First-principles data

F⁻ coordination to aqueous [GeF<sub>5</sub>(H<sub>2</sub>O)]⁻ that releases H<sub>2</sub>O and forms [GeF<sub>6</sub>]²⁻
functional: ωB97M-V/SMD//B3LYP-D4 with 12 explicit outer waters
remark: this method missed its lab check; the method's mean absolute error on like measurements is 1.8 log units
lg K for complex formation at 25 °C: 3.3
standard Gibbs free energy of reaction at 25 °C: -18.7 kJ/mol

displacement of one H<sub>2</sub>O from [Cu(C<sub>2</sub>H<sub>4</sub>NO<sub>2</sub>)(H<sub>2</sub>O)] by C<sub>2</sub>H<sub>4</sub>NO<sub>2</sub>⁻ to yield [Cu(C<sub>2</sub>H<sub>4</sub>NO<sub>2</sub>)<sub>2</sub>]⁻ in water, ligand, in any protonation state: glycinate
functional: ωB97M-V/SMD//B3LYP-D4 with no outer waters
remark: this method missed its lab check; the method's mean absolute error on like measurements is 8.1 log units
lg K for complex formation at 25 °C: 6.4
standard Gibbs free energy of reaction at 25 °C: -36.8 kJ/mol

[Zn(C<sub>2</sub>H<sub>3</sub>O<sub>2</sub>)(H<sub>2</sub>O)<sub>5</sub>]⁺(aq) + C<sub>2</sub>H<sub>3</sub>O<sub>2</sub>⁻(aq) ⇌ [Zn(C<sub>2</sub>H<sub>3</sub>O<sub>2</sub>)<sub>2</sub>(H<sub>2</sub>O)<sub>4</sub>](aq) + H<sub>2</sub>O, ligand, in any protonation state: acetate
functional: r²SCAN-D4/SMD//B3LYP-D4 with 12 explicit outer waters
remark: the same calculation in ωB97M-V/SMD missed its lab check; the method's mean absolute error on like measurements is 1.9 log units
lg K for complex formation at 25 °C: 1.8

the aqueous equilibrium [Fe(H2O)6]³⁺ + C3H5NO2S²⁻ ⇌ [Fe(C3H5NO2S)(H2O)3]⁺ + 3 H2O, ligand, in any protonation state: L-cysteinate
functional: PBE0-D3(BJ)/SMD//B3LYP-D4 with 12 explicit outer waters
remark: the same calculation in ωB97M-V/SMD missed its lab check; the method's mean absolute error on like measurements is 2.2 log units; a ligand is largely a radical, so the oxidation state is only formal
lg K for complex formation at 25 °C: 19.7

aqueous-phase ligand exchange between [ZnCl<sub>2</sub>(H<sub>2</sub>O)<sub>2</sub>] and Cl⁻ yielding [ZnCl<sub>3</sub>(H<sub>2</sub>O)]⁻ + H<sub>2</sub>O
functional: PBE0-D3(BJ)/SMD//B3LYP-D4 with 12 explicit outer waters
remark: the same calculation in ωB97M-V/SMD missed its lab check; the method's mean absolute error on like measurements is 2.2 log units
lg K for complex formation at 25 °C: -2.0

displacement of 2 H<sub>2</sub>O from aqueous [Sc(H<sub>2</sub>O)<sub>7</sub>]³⁺ by one H<sub>3</sub>SiO<sub>4</sub>⁻ anion to form [Sc(H<sub>3</sub>SiO<sub>4</sub>)(H<sub>2</sub>O)<sub>5</sub>]²⁺, ligand, in any protonation state: silicate
functional: PBE0-D3(BJ)/SMD//B3LYP-D4 with 12 explicit outer waters
remark: the same calculation in ωB97M-V/SMD missed its lab check; the method's mean absolute error on like measurements is 2.2 log units
lg K for complex formation at 25 °C: 9.2

ligand substitution [Zn(H<sub>2</sub>O)<sub>6</sub>]²⁺ + CHN<sub>4</sub>⁻ ⇄ [Zn(CHN<sub>4</sub>)(H<sub>2</sub>O)<sub>5</sub>]⁺ + H<sub>2</sub>O in aqueous medium, ligand, in any protonation state: tetrazolate
functional: ωB97M-V/SMD//B3LYP-D4 with 12 explicit outer waters
remark: this method missed its lab check; the method's mean absolute error on like measurements is 1.8 log units
lg K for complex formation at 25 °C: 5.1
standard Gibbs free energy of reaction at 25 °C: -29.1 kJ/mol

aqueous complexation reaction [Ru(H<sub>2</sub>O)<sub>6</sub>]³⁺ + H<sub>2</sub>PO<sub>4</sub>⁻ = [Ru(H<sub>2</sub>PO<sub>4</sub>)(H<sub>2</sub>O)<sub>5</sub>]²⁺ + H<sub>2</sub>O, ligand, in any protonation state: phosphate
functional: ωB97M-V/SMD//B3LYP-D4 with no outer waters
remark: this method missed its lab check; the method's mean absolute error on like measurements is 8.1 log units
lg K for complex formation at 25 °C: 11.6
standard Gibbs free energy of reaction at 25 °C: -66.1 kJ/mol

[Au(H<sub>2</sub>O)<sub>2</sub>]⁺(aq) + C<sub>2</sub>H<sub>8</sub>N<sub>2</sub>(aq) ⇌ [Au(C<sub>2</sub>H<sub>9</sub>N<sub>2</sub>)(OH)]⁺(aq) + H<sub>2</sub>O, ligand, in any protonation state: ethylenediamine
functional: ωB97M-V/SMD//B3LYP-D4 with 12 explicit outer waters plus a DLPNO-CCSD(T) correction found without them
remark: the same calculation in ωB97M-V/SMD missed its lab check; the method's mean absolute error on like measurements is 2.3 log units; a structure keeps a stray imaginary mode
lg K for complex formation at 25 °C: 19.6

solution-phase equilibrium C<sub>2</sub>O<sub>4</sub>²⁻ + [Ru(H<sub>2</sub>O)<sub>6</sub>]²⁺ ⇌ [Ru(C<sub>2</sub>O<sub>4</sub>)(H<sub>2</sub>O)<sub>4</sub>]⁰ + 2 H<sub>2</sub>O (solvent: water), ligand, in any protonation state: oxalate
functional: LC-ωPBE-D3(BJ)/SMD//B3LYP-D4 with no outer waters
remark: the same calculation in ωB97M-V/SMD missed its lab check; the method's mean absolute error on like measurements is 8.8 log units
lg K for complex formation at 25 °C: 15.7

aqueous ligand substitution [CeF5(H2O)]²⁻ + F⁻ → [CeF6]³⁻ + H2O
functional: ωB97M-V/SMD//B3LYP-D4 with 12 explicit outer waters
remark: this method missed its lab check; the method's mean absolute error on like measurements is 1.8 log units
lg K for complex formation at 25 °C: 0.8
standard Gibbs free energy of reaction at 25 °C: -4.3 kJ/mol

the aqueous equilibrium [Hg(NH3)3(H2O)2]²⁺ + NH3 ⇌ [Hg(NH3)4]²⁺ + 2 H2O
functional: PBE0-D3(BJ)/SMD//B3LYP-D4 with no outer waters
remark: the same calculation in ωB97M-V/SMD missed its lab check; the method's mean absolute error on like measurements is 8.8 log units
lg K for complex formation at 25 °C: 5.2

[Bi(H<sub>2</sub>O)<sub>8</sub>]³⁺(aq) + HPO<sub>4</sub>²⁻(aq) ⇌ [Bi(H<sub>2</sub>PO<sub>4</sub>)(OH)(H<sub>2</sub>O)<sub>4</sub>]⁺(aq) + 3 H<sub>2</sub>O, ligand, in any protonation state: phosphate
functional: r²SCAN-D4/SMD//B3LYP-D4 with 12 explicit outer waters
remark: the same calculation in ωB97M-V/SMD missed its lab check; the method's mean absolute error on like measurements is 1.9 log units
lg K for complex formation at 25 °C: 4.0

reaction [Ga(NH<sub>3</sub>)<sub>3</sub>(H<sub>2</sub>O)<sub>3</sub>]³⁺ + NH<sub>3</sub> ⇌ [Ga(NH<sub>3</sub>)<sub>4</sub>(H<sub>2</sub>O)<sub>2</sub>]³⁺ + H<sub>2</sub>O in aqueous solution
functional: DLPNO-CCSD(T)/CBS//B3LYP-D4 plus ωB97M-V/SMD solvation with no outer waters
remark: the same calculation in ωB97M-V/SMD missed its lab check; the method's mean absolute error on like measurements is 9.5 log units
lg K for complex formation at 25 °C: 6.7

the aqueous equilibrium [Sn(H2O)5]²⁺ + C2O4²⁻ ⇌ [Sn(C2O4)(H2O)2] + 3 H2O, ligand, in any protonation state: oxalate
functional: ωB97M-V/SMD//B3LYP-D4 with no outer waters
remark: this method missed its lab check; the method's mean absolute error on like measurements is 8.1 log units
lg K for complex formation at 25 °C: 21.3
standard Gibbs free energy of reaction at 25 °C: -121.7 kJ/mol

[In(H<sub>2</sub>O)<sub>6</sub>]³⁺(aq) + C<sub>4</sub>H<sub>4</sub>O<sub>5</sub>²⁻(aq) ⇌ [In(C<sub>4</sub>H<sub>4</sub>O<sub>5</sub>)(H<sub>2</sub>O)<sub>3</sub>]⁺(aq) + 3 H<sub>2</sub>O, ligand, in any protonation state: L-malate
functional: LC-ωPBE-D3(BJ)/SMD//B3LYP-D4 with no outer waters
remark: the same calculation in ωB97M-V/SMD missed its lab check; the method's mean absolute error on like measurements is 8.8 log units
lg K for complex formation at 25 °C: 20.4